DFT results

PET-OMAD-S (machine-learned potential) run on EuGe2-type CaSi2 (space group P-3m1) finished: shear modulus (Hill average) = 26.75 GPa, Young's modulus (Hill average) = 69.48 GPa, elastic constant C11 = 121.5 GPa, elastic constant C12 = 59.51 GPa, elastic constant C13 = 39.40 GPa, elastic constant C33 = 54.65 GPa
MACE-MPA-0 (machine-learned potential) run on LiFeHf2O6 (lithium iron hafnium oxide) (space group R3) finished: shear modulus (Hill average) = 54.74 GPa, Young's modulus (Hill average) = 143.3 GPa, elastic constant C11 = 231.4 GPa, elastic constant C12 = 100.9 GPa, elastic constant C13 = 68.44 GPa, elastic constant C33 = 196.2 GPa
MACE-MPA-0 (machine-learned potential) run on W2TiCuAl8 (space group P312) finished: shear modulus (Hill average) = 61.16 GPa, Young's modulus (Hill average) = 160.2 GPa, elastic constant C11 = 206.1 GPa, elastic constant C12 = 111.5 GPa, elastic constant C13 = 93.84 GPa, elastic constant C33 = 251.1 GPa
GGA-PBEsol run on Al3 As8 B2 Ga3 (space group R3m) finished: shear modulus (Hill average) = 46.46 GPa, Young's modulus (Hill average) = 116.6 GPa, elastic constant C11 = 141.6 GPa, elastic constant C12 = 45.81 GPa, elastic constant C13 = 40.77 GPa, elastic constant C33 = 176.8 GPa
r²SCAN run on Ra2ScBiO6 (radium scandium bismuth oxide) (space group Fm-3m) finished: shear modulus (Hill average) = 86.37 GPa, Young's modulus (Hill average) = 213.1 GPa, Poisson's ratio (Hill average) = 0.234, longitudinal speed of sound in a polycrystal = 5.334 km/s, transverse speed of sound in a polycrystal = 3.144 km/s
GGA-PBEsol run on AlGaN2 (space group Cm) finished: shear modulus (Hill average) = 112.9 GPa, Young's modulus (Hill average) = 284.1 GPa, highest zone-centre vibration of the computed cell = 704.8 cm⁻¹, energy of mixing from AlN and GaN in the P63mc structure = 5.434 meV/atom, Poisson's ratio (Hill average) = 0.258, Vickers hardness (empirical estimate) = 17.05 GPa
SevenNet-0 (machine-learned potential) run on MgRuRhSi (magnesium ruthenium rhodium silicide) (space group F-43m) finished: shear modulus (Hill average) = 57.03 GPa, Young's modulus (Hill average) = 157.0 GPa, elastic constant C11 = 306.5 GPa, elastic constant C12 = 164.2 GPa, elastic constant C44 = 49.16 GPa, Poisson's ratio (Hill average) = 0.376
PET-OMat-S (machine-learned potential) run on intermetallic Rh3CuGa2 (space group P-3m1) finished: shear modulus (Hill average) = 74.73 GPa, Young's modulus (Hill average) = 197.5 GPa, elastic constant C11 = 297.8 GPa, elastic constant C12 = 141.8 GPa, elastic constant C13 = 118.8 GPa, elastic constant C33 = 305.9 GPa
GGA-PBEsol run on rhombohedral β-CuCNS finished: shear modulus (Hill average) = 17.41 GPa, Young's modulus (Hill average) = 47.36 GPa, elastic constant C11 = 61.34 GPa, elastic constant C12 = 35.16 GPa, elastic constant C13 = 39.23 GPa
PET-OMAD-S (machine-learned potential) run on C1 N2 Ta1 W2 (space group Amm2) finished: shear modulus (Hill average) = 188.9 GPa, Young's modulus (Hill average) = 480.3 GPa, Poisson's ratio (Hill average) = 0.271, longitudinal speed of sound in a polycrystal = 6.194 km/s, transverse speed of sound in a polycrystal = 3.471 km/s, elastic Debye temperature = 527.1 K
GGA-PBEsol run on Ga4 Sb2 Se1 Sn1 (space group I-42m) finished: shear modulus (Hill average) = 27.83 GPa, Young's modulus (Hill average) = 70.24 GPa, elastic constant C11 = 74.90 GPa, elastic constant C12 = 37.68 GPa, elastic constant C13 = 35.89 GPa, elastic constant C33 = 74.21 GPa
PET-OMat-S (machine-learned potential) run on CuNi2InSb (copper nickel indium antimonide) (space group P3m1) finished: shear modulus (Hill average) = 45.03 GPa, Young's modulus (Hill average) = 119.0 GPa, elastic constant C11 = 180.1 GPa, elastic constant C12 = 104.7 GPa, elastic constant C13 = 62.61 GPa, elastic constant C33 = 186.1 GPa
DFT-LDA run on Mg2AgSb (space group Fm-3m) finished: shear modulus (Hill average) = 22.84 GPa, Young's modulus (Hill average) = 61.13 GPa, elastic constant C11 = 100.0 GPa, elastic constant C12 = 44.42 GPa, elastic constant C44 = 20.03 GPa, Poisson's ratio (Hill average) = 0.338
PET-MAD-S 1.6 (machine-learned potential) run on BaAl2GaSi (barium aluminum gallium silicide) (space group I4mm) finished: shear modulus (Hill average) = 32.17 GPa, Young's modulus (Hill average) = 80.76 GPa, elastic constant C11 = 94.07 GPa, elastic constant C12 = 38.47 GPa, elastic constant C13 = 43.47 GPa, elastic constant C33 = 63.54 GPa
Stillinger-Weber (force field) run on Cd1 Hg4 Se4 Te1 (space group Cm) finished: shear modulus (Hill average) = 19.49 GPa, Young's modulus (Hill average) = 51.69 GPa, Poisson's ratio (Hill average) = 0.326, longitudinal speed of sound in a polycrystal = 3.122 km/s, transverse speed of sound in a polycrystal = 1.585 km/s, elastic Debye temperature = 172.0 K
GGA-PBEsol run on SrCaSb (strontium calcium antimonide) (space group I4/mmm) finished: shear modulus (Hill average) = 25.44 GPa, Young's modulus (Hill average) = 61.27 GPa, elastic constant C11 = 61.96 GPa, elastic constant C12 = 20.31 GPa, elastic constant C13 = 15.85 GPa, elastic constant C33 = 84.67 GPa
DFT-LDA run on K2NaIrH6 (potassium sodium iridium hydride) (space group Fm-3m) finished: shear modulus (Hill average) = 23.51 GPa, Young's modulus (Hill average) = 58.17 GPa, elastic constant C11 = 61.48 GPa, elastic constant C12 = 24.60 GPa, elastic constant C44 = 27.66 GPa, Poisson's ratio (Hill average) = 0.237
GGA-PBEsol run on Sc3AlN4 (scandium aluminum nitride) (space group Cmmm) finished: shear modulus (Hill average) = 159.8 GPa, Young's modulus (Hill average) = 385.9 GPa, Poisson's ratio (Hill average) = 0.207, longitudinal speed of sound in a polycrystal = 10.04 km/s, transverse speed of sound in a polycrystal = 6.101 km/s, elastic Debye temperature = 915.5 K
DFT-LDA run on half-Heusler LiZnN finished: shear modulus (Hill average) = 101.9 GPa, Young's modulus (Hill average) = 246.4 GPa, elastic constant C11 = 316.0 GPa, elastic constant C12 = 53.25 GPa, elastic constant C44 = 85.97 GPa
PET-MAD-S 1.6 (machine-learned potential) run on Y2Sc3N5 (yttrium scandium nitride) (space group C2/m) finished: shear modulus (Hill average) = 138.5 GPa, Young's modulus (Hill average) = 323.7 GPa, Poisson's ratio (Hill average) = 0.168, longitudinal speed of sound in a polycrystal = 8.334 km/s, transverse speed of sound in a polycrystal = 5.264 km/s, elastic Debye temperature = 738.9 K
GAM run on Li3BaSr2P3 (lithium barium strontium phosphide) (space group R32) finished: shear modulus (Hill average) = 23.08 GPa, Young's modulus (Hill average) = 56.95 GPa, highest zone-centre vibration of the computed cell = 367.8 cm⁻¹, Poisson's ratio (Hill average) = 0.234, longitudinal speed of sound in a polycrystal = 4.510 km/s, transverse speed of sound in a polycrystal = 2.657 km/s
MACE-MPA-0 (machine-learned potential) run on C1 N4 Ta2 W3 (space group P3m1) finished: shear modulus (Hill average) = 136.8 GPa, Young's modulus (Hill average) = 365.8 GPa, elastic constant C11 = 588.6 GPa, elastic constant C12 = 266.3 GPa, elastic constant C13 = 249.3 GPa, elastic constant C33 = 662.7 GPa
GGA-PBEsol run on Mg2 S3 Se2 Sn3 (space group R-3m) finished: shear modulus (Hill average) = 31.08 GPa, Young's modulus (Hill average) = 80.14 GPa, elastic constant C11 = 99.85 GPa, elastic constant C12 = 40.37 GPa, elastic constant C13 = 48.61 GPa, elastic constant C33 = 95.18 GPa
GGA-PBEsol run on SnCdS2 (space group P-3m1) finished: shear modulus (Hill average) = 26.44 GPa, Young's modulus (Hill average) = 70.41 GPa, elastic constant C11 = 97.86 GPa, elastic constant C12 = 48.05 GPa, elastic constant C13 = 50.80 GPa, elastic constant C33 = 140.7 GPa